DFT results

compound, system, method, mixing energy relative to isostructural Hf₃TiS₈ and Zr₃TiS₈ sheets [meV atom⁻¹]
ordered Hf₀.₅Zr₀.₂₅Ti₀.₂₅S₂, two-dimensional structure, r²SCAN, 0.686